First-principles data

[DFT-r2SCAN] In3Bi3Se7S (R3m): density = 6.129 g/cm³, mean distance to the nearest neighbour = 2.729 Å, lattice constant a = 8.455 Å, lattice constant c = 20.43 Å, mean distance from Se to its 4 nearest neighbours = 2.867 Å, mean distance from S to its 4 nearest neighbours = 2.796 Å